| compound | space group | case | functional | remark | result |
|---|---|---|---|---|---|
| orthorhombic Zr3GeO | No. 63 | V_{Zr}×, Wyckoff site 8f, x = 0, y = 0.36, z = 0.05, Zr-rich chemical potential | DFT-r2SCAN | - | defect formation energy 2.34 eV |
| hexagonal Co2Ta9S6 | No. 189 | (10-11) surface, terminated by Ta over S and, on the other side, terminated by Co over TaS | DFT-r2SCAN | - | mean surface energy 1.95 J/m²; mean tensile surface stress averaged over directions 1.0 N/m |
| hexagonal Sc2Fe3Si | No. 194 | (0001) surface, terminated by a half layer of Si over Sc | DFT-r2SCAN | - | moment within spheres of topmost atoms (Fe) 2.44 μB |
| rhombohedral La4Ti3O12 | No. 148 | - | DFT-r2SCAN | - | nearest neighbours (Ti–O) 1.86 Å; nearest neighbours (La–O) 2.43 Å |
| Mg3Sn2O7 | Cmc21 | (110) surface, ending in O over Sn, O and MgO, from the bulk band edges | DFT-r2SCAN | - | electron affinity 3.96 eV |
| lime (CaO) | - | V_{Ca}×, at the Ca-rich extreme | DFT-r2SCAN | - | defect formation energy 9.10 eV |
| orthorhombic CsNaTiO3 | No. 63 | self-trapped hole (STH) | DFT-r2SCAN | - | trapping energy 0.64 eV; level above valence band 2.10 eV; distortion energy 1.46 eV |
| zinc-blende gallium(III) antimonide | - | diffusion of interstitial Zr, +1 charge state, unpaired electrons: 3 | DFT-HSE06 | If the spin changes on the way, to 1 unpaired electrons, the barrier in r2SCAN could be as low as 1.47 eV | migration barrier (in all three dimensions) 2.01 eV |
| tetragonal Cd2GeSiP4 | No. 82 | (110) surface, terminated by P over CdSi, from the bulk band edges | DFT-HSE06 | - | electron affinity 3.66 eV |
| Mn2PdO6 | P-31m | - | r2SCAN+U+rVV10 | - | exfoliation energy 21.9 meV/Å²; exfoliation energy 54 meV/atom; exfoliation energy from a better stacking 22.6 meV/Å²; layer ionisation energy 8.68 eV |
| monoclinic NdCuS2 | No. 14 | small electron polaron | DFT-r2SCAN | no self-trapped carrier was found | trapping energy 0.00 eV |
| AgInSe1.5S0.5 | I-42d | random alloy | r2SCAN+rVV10 | - | mixing energy 1.6 meV/atom; interaction parameter 0.017 eV per shared site; density 5.56 g/cm³; volume above Vegard's law -0.2 % |
| orthorhombic K2AgSb | No. 63 | Ba_{K} | DFT-HSE06 | - | transition level above valence band (+1/0) 1.64 eV; transition level below conduction band (+1/0) 0.05 eV |
| triclinic Sr3Si2B6O16 | No. 2 | V_{O}×, O-rich chemical potentials, position 2i, (x, y, z) = (0.29, 0.98, 0.68) | DFT-r2SCAN | - | defect formation energy 6.00 eV |
| Li2W2O7 | P-1 | Fe on Li's site, site 2i at 0.14 0.5 0.77, in the growth that favours it most | r2SCAN with HSE06 band edges | further charges may be stable | formation energy with Fermi level at valence band top (charge +3) -5.86 eV; formation energy with Fermi level at valence band top (charge +2) -5.51 eV; formation energy with Fermi level at valence band top (charge +1) -2.95 eV; formation energy with Fermi level at valence band top (charge 0) 1.27 eV |
| tetragonal V7Sn | No. 139 | (001) surface, terminated by VSn over 2 V | DFT-r2SCAN | - | work function 3.99 eV |
| rhombohedral ordered Mg0.5Zn0.5O | No. 166 | - | DFT-r2SCAN | - | energy of formation -2.25 eV/atom |
| Ir3Si | I4/mcm | dilute Co solute | DFT-r2SCAN | it replaces Ir | heat of solution at saturation 0.26 eV; change of volume -1.9 Å³ per solute atom; solute moment 1.8 μB |
| Al2O3 | Pbcn | C on O's site, site 8d at 0.15 0.39 0.4 | DFT-HSE06 | - | transition level above valence band (+4/+3) 2.48 eV; transition level below conduction band (+4/+3) 5.01 eV; transition level above valence band (+1/0) 3.39 eV; transition level below conduction band (+1/0) 4.10 eV; transition level above valence band (0/-1) 3.44 eV; transition level below conduction band (0/-1) 4.05 eV |
| monoclinic ordered Hf0.5Zr0.5O2 | No. 7 | O_{i}-Si_{Hf} complex, ordered alloy | DFT-r2SCAN | some electrons of Si_Hf–O_i(-4) may be the host's own; Si_Hf–O_i(-4) may not be converged | metastable transition level above valence band (-3/-4) 4.27 eV |
| SrTe3O8 | P42/m | (211) surface, ending in half a plane of O over Te (out of TeO), O (out of TeO), half a plane of O and SrO | DFT-r2SCAN | - | surface energy 0.70 J/m2 |
| delafossite CuRhO2 | No. 166 | (01-15) surface, terminated by a half layer of Cu over RhO2 | DFT-r2SCAN | - | filled surface states above valence top 0.18 eV; empty surface states below conduction bottom 0.19 eV; tensile surface stress averaged over directions 0.9 N/m |
| Al0.125B0.875N | No. 194 | substitutionally disordered alloy | DFT-HSE06 | The cell didn't keep the structure that is given, since its atoms moved up to 1.1 Å from their sites, so its values are those of a distorted form | calculated band gap 4.97 eV |
| cubic Ca19In8N7 | No. 225 | (111) surface, terminated by N over Ca6In3 and, on the other side, terminated by Ca6In3 over 3 N | DFT-r2SCAN | - | mean surface energy 0.85 J/m²; mean tensile surface stress averaged over directions -0.2 N/m |